Task: estimate the MACE-MPA-0 (machine-learned potential) result for BaSrZr2O6 (Fm-3m).
Answer: elastic Debye temperature 530.0 K

Q: What does DFT (PBEsol) give for the (001) surface of Ta (Im-3m) (9.8 Å film)?
A: The mean distance to the nearest neighbour is 2.769 Å, the distance between the film's outermost nuclei is 7.865 Å and the shortest distance between two atoms is 2.738 Å.

Q: What does DFT (PBEsol) give for monoclinic ordered YSc₁.₅In₀.₅N₃ (Cm, monoclinic)?
A: The volume is 12.5 Å³ per atom.

Task: estimate the DFT (PBEsol) result for a (110) film of Au (about 13 Å thick).
Answer: lattice constant a 2.886 Å, lattice constant b 4.082 Å, mean distance to the nearest neighbour 2.822 Å and height between the outermost atoms 11.32 Å

Q: What does PBEsol+D3(BJ) give for the (112̄0) surface of alpha-AlNaO₂ (t_film = 5.7 Å)?
A: The electron affinity is 1.82 eV.

Q: What does MACE-MPA-0 (machine-learned potential) give for the (100) surface of monoclinic InO₃Sc (C2/m, monoclinic) (t_film = 17.2 Å)?
A: The surface energy is 0.88 J/m².

Q: What does r2SCAN meta-GGA give for a neutral W-on-Mo antisite defect in tetragonal MoNb₂W₂ (I4/mmm, tetragonal) (supercell of 25 atoms)?
A: The density of states within about 0.4 eV of the Fermi level is 0.510 states/eV per atom.

Task: estimate the DFT (PBE) result for a (10-10) film of VP (about 8 Å thick, with Se for the outermost P).
Answer: density of states within about 0.2 eV of the Fermi level 0.989 states/eV per atom, spin polarisation near the Fermi level 13.54 % and largest spin moment on one atom 0.972 μB

Task: estimate the r2SCAN meta-GGA result for a neutral vacant In site in trigonal ordered In₀.₅Al₀.₅N (P3m1, trigonal) (supercell of 36 atoms).
Answer: net spin moment of the cell 3.001 μB and largest spin moment on one atom 0.528 μB

Q: What does PBE+D4 give for a neutral vacant Bi site (site 3 of 6) in trigonal Bi₃SeTe₂ (P3m1, trigonal) (36-site supercell, all Δμ = 0 relative to the elemental phases) (remark: doubtful: it includes the strain energy of another functional's geometry)?
A: The formation energy is 2.17 eV.

Q: What does r²SCAN+SOC give for the (110) surface of α-Si₂Th (t_film = 7.2 Å) (remark: doubtful: it includes the strain energy of another functional's geometry)?
A: The surface energy is 0.97 J/m².

Q: What does DFT (PBEsol) give for the (112̄0) surface of trigonal ordered CdSe₀.₅Te₀.₅ (P3m1, trigonal) (t_film = 6.7 Å)?
A: The calculated band gap is 1.72 eV.

Q: What does DFT-LDA give for a neutral vacant Bi site in monoclinic BiSbSnTe₄ (C2/m, monoclinic) (42-site supercell, all Δμ = 0 relative to the elemental phases) (remark: doubtful: it includes the strain energy of another functional's geometry)?
A: The formation energy is 2.30 eV.

Task: estimate the PET-OMAD-S (machine-learned potential) result for As substituting for Se (site 1 of 4) in trigonal Mo₃NbS₄Se₄ (P3m1, trigonal) (1 out of 12) (remark: doubtful: it includes the strain energy of another functional's geometry).
Answer: substitution energy 1.12 eV

Q: What does DFT (PBE) give for the (11-20) surface of AuNiSb2 (P-3m1) (6.3 Å film)?
A: The mean distance to the nearest neighbour is 2.619 Å, the distance between the film's outermost nuclei is 4.245 Å and the shortest distance between two atoms is 2.538 Å.

Task: estimate the PBE+D3(BJ) result for a sheet of 1T-TaSe2 (P-3m1) (2 layers).
Answer: mean distance to the nearest neighbour 2.595 Å, height between the outermost atoms 9.527 Å and mean spacing of the layers 6.171 Å